## a shorted capacitor of tetragonal (P4mm) KNbO3 (001) between Ir(001) electrodes, 16 cation planes thick, ending in NbO2 below and KO above, fcc Ir strained to fit the film, abrupt single-domain model, polarized toward the top interface, reached by spontaneous reversal from the opposite polarity
r2SCAN+rVV10 results
remark: not checked against measurements; a band edge is near the Fermi level in r2SCAN+rVV10, so carriers may spill into the film
zero-field polarization along the film normal for the mid-film geometry: 35.1 μC/cm2

## Hf substituting for Al near the a-HfO2/a-Al2O3 interface, a-Al2O3 side, 1.1 Å from interface 1, site with 5 O nearest neighbors
HSE results
remark: one site in one model; the glass itself may hold the carrier; not converged with the cell's size; this method missed its lab check
(+1/-1) charge transition level above the a-HfO2 VBM: 4.87 eV
(+1/-1) charge transition level below the CBM of amorphous HfO2: 0.69 eV
(+1/-1) charge transition level above the a-Al2O3 VBM: 4.98 eV
(+1/-1) charge transition level below the CBM of amorphous Al2O3: 0.46 eV

## polar orthorhombic (Pca21) Hf0.5Zr0.5O2 with Sn on 6.25% of the cation sites, (111) film at +2% biaxial strain, one quasi-random Hf15Zr15Sn2O64 cell, uniform polarization reversal with oxygen crossing the cation planes, through Pbcm
r²SCAN results
remark: not checked against measurements
switching barrier Eb: 186.6 meV per formula unit
energy difference between the reversed and initial states at fixed dopant positions: 5.4 meV per formula unit
Ps = ΔP/2 along the c axis: 76.7 μC/cm2

## gas-phase abstraction Co(N,N,N',N'-tetramethylethylenediamine)Cl2 + NH2 → Co(CH3N(CH2)CH2CH2N(CH3)CH3)Cl2 + NH3, tmeda: tetramethylethylenediamine
transition-state theory with Eckart tunneling on PBE0-D3(BJ)//ωB97X-D3(BJ) results
remark: not checked against measurements
decadic logarithm of the reaction rate constant in cm³ per molecule per second at 100 °C in the high-pressure limit: -22.1
decadic logarithm of the reaction rate constant in cm³ per molecule per second at 200 °C in the high-pressure limit: -21.0
decadic logarithm of the reaction rate constant in cm³ per molecule per second at 300 °C in the high-pressure limit: -20.0
decadic logarithm of the reaction rate constant in cm³ per molecule per second at 400 °C in the high-pressure limit: -19.3

## monoclinic HfO2(001) after fluorination, with 7.6 F atoms/nm² in bridge sites, surface O atom (bonded to 2 Hf, and to Hf of the adsorbate; 0.2 Å below the adsorbate-free surface's top heavy atom) beside intact adsorbed Hf(NMe2)4, coverage = 0.95/nm2
HSE06 ΔSCF on r2SCAN+rVV10 geometries results
remark: its lab check passed, but had no case like this; one of several forms of this termination; the surface is metastable, as it has a lower form
O 1s core ionization energy (relative to the vacuum level of the surface with no adsorbate, calibrated using one experimental peak): 536.23 eV
O 1s relative binding energy (substrate line set to zero): -0.25 eV

## beta-gallium sesquioxide, Ca at the Ga position paired with a missing O atom, charge 0, spin 1/2, on the O site with 3 Ga at a mean 1.91 Å and the Ga site with 6 O at a mean 2.00 Å, about C1 symmetry, nucleus: Ga with 3 O at 1.83 to 1.86 Å, with the most spin
PBEsol on HSE06 geometries results
remark: this charge is never the stable one
CQ(⁶⁹Ga): 29.3 MHz
atomic spin population (Voronoi partitioning): 0.393 electrons

## porous organosilicate glass (SiCOH) with two methyl groups to three Si (modelled as Si27C18O45H54), reaction Si-CH3 + HBr → Si-Br + CH4 of one molecule with one Si-CH3 bond, at one 1.84 Å bond picked for a low transition state, with the attacked Si bonded to 3 O and 1 C, and the leaving C to 3 H and 1 Si at angles of 111°, 111° and 111° to the bond
rev-vdW-DF2 on r2SCAN+rVV10 geometries results
remark: the same calculation in r2SCAN+rVV10 missed its lab check on reaction energies; the glass is a bond-switching model
reaction energy E_rxn (w.r.t. the isolated molecule and bare glass, by-product outgassed, negative if downhill): -0.97 eV

## Ge(001)-(2×1):H surface, apart from the reacting sites, reaction Cl* + H* → HCl(g) (recombinative desorption) at facing atoms of two dimer rows (Ge-Cl and Sn-H), 2.56 nm² slab cell
HSE06-D3(BJ)//r2SCAN+rVV10 results
remark: r2SCAN+rVV10 missed its lab check on barriers
reaction barrier: 1.99 eV
reverse barrier height with respect to the products in their adsorbed state: 0.13 eV
overall activation energy, largest rise from any state to a later one, with desorption included: 2.11 eV

## zinc-blende SiGe [#216], missing Si atom paired with an interstitial O atom, ordered compound, not a random alloy, M_tot(q = 0) = 0 μB, M_tot(q = -1) = 1 μB
HSE results
remark: the same atoms are lower as another defect
ΔQ in the one-dimensional configuration coordinate diagram (0/-1): 2.54 amu^½ Å
largest single-atom relaxation between charge states 0 and -1: 0.14 Å

## NbSi2 [P6222], Si migration by the vacancy mechanism, self-diffusion
RPBE on r2SCAN geometries results
remark: not checked against measurements; activation energies built on it missed their lab check
activation energy for migration within the (001) plane: 0.64 eV
upper bound on the 3D migration barrier: 0.77 eV

## amorphous Ga-Zn oxide (Ga:Zn = 2:1), O atom (bonded to 1 Ga and 2 Zn; 3.51 Å from the defect) at interstitial H (charge -1; as a hydroxyl; nearest metals Ga at 2.4 Å, Zn at 2.5 Å, Zn at 3.1 Å, Ga at 3.1 Å and Zn at 3.2 Å)
HSE06 on r2SCAN geometries results
remark: such values missed their lab check; a learned potential made the glass; it may ionize in a larger cell; metals trap two of the electrons
¹⁷O quadrupolar coupling constant C_Q: -4.75 MHz

## CsCl-type NiAl bicrystal with Co-for-Ni substitution at its Σ5 (210)[001] symmetric tilt boundary, solute coverage 5.45 atoms/nm²
LDA results
remark: the solute's site lies off the boundary plane; the functionals differ on the solute's moment
Co solute magnetic moment: 0.00 μ_B

## aqueous cleavage of the B-N bond of B(NH2)2-NHB(NH2)2 (a cluster model of boron nitride) by water, assisted by H3PO4, 3 extra explicit H2O, [etchant] = 1 M, second alternative to the lowest path found, associative
r2SCAN-D4/SMD//B3LYP-D4 results
remark: this method missed its lab check
Δ‡G at 25 °C (greatest increase from the reactants or any preceding local minimum): 58.6 kJ/mol

## sapphire (aluminum(III) oxide), N at the O position paired with a missing O atom, total spin moment of 1 μB in the 0 charge state and 0 μB in the -1 charge state
HISS + one-dimensional multiphonon theory with HSE06 coupling results
remark: such values missed their lab check badly, and real capture can be far faster
electron trapping cross-section at 300 K, direct multiphonon mechanism, trap charge 0 before capture: 4e-21 cm²

## amorphous indium gallium oxide with an atomic In:Ga ratio of 1:2, Ga atom (bonded to 5 O; 3.33 Å from the defect) (the lower in coupling of 2 such) at interstitial H (charge +1; as a hydroxyl; nearest metals Ga at 2.3 Å, Ga at 2.5 Å, Ga at 2.6 Å, In at 2.8 Å and In at 2.9 Å)
LAK on r2SCAN geometries results
remark: such values missed their lab check; a learned potential made the glass
nuclear quadrupole coupling constant C_Q of ⁷¹Ga: -12.9 MHz

## interstitial C near the SiO2/4H-SiC interfaces on both polar faces (model 3), 0.6 Å into the amorphous SiO2 from interface 2, the C face, (000-1), of 4H-SiC against SiO2, bonded to 1 C + 1 O at charge +2, bonded to 1 C + 1 H + 2 Si at charge -2
r²SCAN results
remark: one site in one model; one charge is only metastable; includes a wider rearrangement of the stack; the defect moves or rebonds away from this site; the same calculation in HSE06 missed its lab check
(-1/-2) charge transition level above the VBM of 4H-SiC: 2.85 eV

## subsurface interstitial O in stepped Ir(211), 1.4 × 10¹⁴ O atoms/cm², most stable position in the 2.15–4.3 Å depth range
RPBE on rescaled rev-vdW-DF2 geometries results
remark: the same calculation in rev-vdW-DF2 missed its lab check on pure metals
O absorption energy relative to H2O(g) − H2(g) (negative if exothermic): 4.83 eV
energy relative to adsorbed O: 4.77 eV

## fivefold site of ScF3(100), ligand transfer F* + AlCl(CH3)2 → CH3* + AlFCl(CH3), which hands CH3 to a top Sc atom (originally bonded to 5 F; already with 1 CH3 in place of as many F), lateral cell area of 1.62 nm²
ωB97M-V//r2SCAN+rVV10 results
remark: r2SCAN+rVV10 missed its lab check on barriers; a higher saddle may lie on the way; a lower path may exist; other bonds change too
activation energy from the adsorbed state: 2.16 eV
apparent activation barrier relative to the separated reactants: -0.20 eV
energy barrier of the back reaction from the adsorbed products: 0.21 eV

## zircon-type hafnium(IV) silicate, Pd at the Si position
HSE results
zero-phonon line for hole capture in charge state -2: 3.68 eV
relaxation energy for hole capture in charge state -2: 1.03 eV
mean phonon energy ħω for hole capture at q = -2: 69 meV
HR factor S, lower limit (h⁺ capture, charge state -2): 14.8
classical nonradiative hole-trapping barrier (defect charge -2 before capture): 1.72 eV
luminescence peak if a centre of charge -2 captures a hole radiatively: 2.66 eV

## Os [P63/mmc], Mn on Os's site at the I2 stacking fault on (0001)
PBEsol on r2SCAN geometries results
remark: not checked against measurements; this method finds another magnetic state
E_seg at the site nearest the fault plane, negative for binding: 0.084 eV

## elemental ruthenium [#194], ordered alloy with Mn on 1 of 16 Ru sites, neutral Ru15Mn supercell, space group P-6m2, uniaxial tension along [0001], all other stress components relaxed
r²SCAN results
ε_trans along [2-1-10] at ε_axial = +1%: -0.2 %
ε_trans along [2-1-10] at ε_axial = +2.5%: -0.5 %
ε_trans along [2-1-10] at ε_axial = +5%: -0.9 %
ε_trans along [2-1-10] at ε_axial = +7.5%: -1.2 %
ε_trans along [2-1-10] at ε_axial = +8.8%: -1.4 %
ε_trans along [2-1-10] at ε_axial = +10%: -1.6 %

## La3Cd2As6 [C2/m], r2SCAN structure, axes b < c < a
r2SCAN + Boltzmann transport with a constant mean free path results
remark: not checked against measurements
Δρ⊥/ρ0 (orbital, averaged over three axes, Bλ = 100 T·nm): 4.6 %
Δρ⊥/ρ0 (orbital, averaged over three axes, Bλ = 1000 T·nm): 130 %
three-axis-averaged longitudinal orbital magnetoresistance at Bλ = 100 T·nm: 4.3 %
three-axis-averaged longitudinal orbital magnetoresistance at Bλ = 1000 T·nm: 85 %

## bare Rh(111) surface, ordered monolayer of the phosphonic acid C10H6F17O3P (R-PO(OH)2 → RPO3* + H2, R = 1H,1H,2H,2H-perfluorodecyl), 2.68 molecules per square nanometre, with 1 in the computational cell
rev-vdW-DF2 results
count of tail torsion angles in the gauche state: 0 per cell
average number of bonds to the surface: 3 per molecule
average O–Rh bond length (molecule–surface): 2.05 Å

## the transition state in the aqueous cleavage of the In-N bond of InF2(H2O)-NHIn(OH)2(H2O) (a cluster model of InN) by acid hydrolysis with H3O⁺, 3 further explicit waters, etchant at 1 mol/L, hydrolysis; at this point: In-N breaks and H transfer
B3LYP-D4/C-PCM results
r(In–N_leaving): 2.890 Å
magnitude of the imaginary wavenumber: 178 cm-1

## gas-phase proton-transfer ligand exchange between AlH(CH3)2 and CH3CH(CH3)OH forming AlH(CH3CH(CH3)O)(CH3) + CH4
ωB97M-V//ωB97X-D3(BJ) results
ΔHr(T = 298 K): -145.9 kJ/mol
free enthalpy of reaction ΔrG at 100 °C and 1 bar: -129.9 kJ/mol
free enthalpy of reaction ΔrG at 200 °C and 1 bar: -125.0 kJ/mol
free enthalpy of reaction ΔrG at 300 °C and 1 bar: -119.8 kJ/mol
free enthalpy of reaction ΔrG at 400 °C and 1 bar: -114.5 kJ/mol

## β-ZrF4(100) with one added ZrF4 unit, reaction Zr* + 4 F* + CH3CN(g) → ZrF4(CH3CN)(g) at the added Zr atom (originally bonded to 6 F), 1.54 nm² cell
HSE06-D3(BJ)//r2SCAN+rVV10 results
remark: not checked against measurements
overall ΔE per removed atom: 0.88 eV

## aqueous species Hf(C6H4O2)(H2O)6²⁺, dodecahedral, singlet, ligand bound by 2 phenolic O; ligand, in any protonation state: catecholate
ωB97M-V/SMD//B3LYP-D4 with no outer waters results
highest occupied molecular orbital (HOMO) energy: -7.919 eV
lowest unoccupied molecular orbital (LUMO) energy (state may be diffuse): 0.359 eV
solvation energy from a continuum solvent model: -982.2 kJ/mol
dipole moment μ about the centre of mass: 23.93 D

## clean InP(111)A-2×2, reaction Si2H6(g) → SiH3* + SiH3* (dissociative adsorption; SiH3 goes to the In atom and SiH3 to the P atom) at two bonded surface atoms (bare In and bare P), 1.80 nm² cell
rev-vdW-DF2//r2SCAN+rVV10 results
remark: not checked against measurements
pre-reaction adsorption energy, negative when bound: -0.34 eV
reaction energy relative to the separated reactants: -0.36 eV

## alpha-quartz germanium(IV) oxide, Al at the Ge position paired with P at the Ge position, charge +1, spin 1/2, about C1 symmetry, nucleus: Ge with 4 O at 1.72 to 1.83 Å, 1.83 Å from the atom with the most spin
HSE results
remark: HSE06, which gave the structure, may spread the hole too far
e²qQ/h of ⁷³Ge: -44.4 MHz
EFG asymmetry parameter η: 0.29
atomic spin population (Voronoi partitioning): -0.008 electrons
atomic s spin population ρs (PAW sphere): -0.004 electrons
integrated p spin density inside the atomic PAW sphere: -0.012 electrons
d-projected spin magnetization within the atom's PAW sphere: 0.003 electrons

## cubic Sc2O3 [Ia-3], N on O's site, net spin 1 μB at charge +2 and 0 μB at charge +1
HISS results
remark: such values missed their lab check
Eem^vert (e⁻ capture, initial q = +2): 2.80 eV
E_abs for electron photoemission to the conduction band from q = +1 (vertical): 5.64 eV
vertical transition energy for radiative hole capture, initial charge state +1: 1.02 eV
E_abs for hole photoemission to the valence band from q = +2 (vertical): 3.85 eV

## wurtzite aluminium nitride, Si at the Al position paired with Si at the Al position, charge 0, atom: N with 1 Si at 1.71 Å and 2 Al at 1.86 Å, 1.7 Å from the defect
r²SCAN results
ground-state q_Bader(N): -2.30 e
change in N Bader charge relative to the perfect crystal: 0.10 e

## amorphous indium zinc oxide with an atomic In:Zn ratio of 1:5, In atom (bonded to 5 O; 3.04 Å from the defect) at interstitial H (charge -1; as a hydroxyl; nearest metals Zn at 2.4 Å, Zn at 2.4 Å, Zn at 2.7 Å, Zn at 2.7 Å and Zn at 3.0 Å)
r²SCAN results
remark: not checked against measurements; a learned potential made the glass; it may ionize in a larger cell; metals trap two of the electrons, and in HSE06 such forms are almost never as stable as charge +1; includes a lasting rearrangement of the glass; without the cell's charged background, about 0.2 eV higher per unit of positive charge; with the core hole its sign may differ
initial-state In 1s binding energy relative to the average for indium in the defect-free film: -0.06 eV
initial-state In 1s core-level shift (CLS) from the same atom's binding energy in the pristine structure: -0.12 eV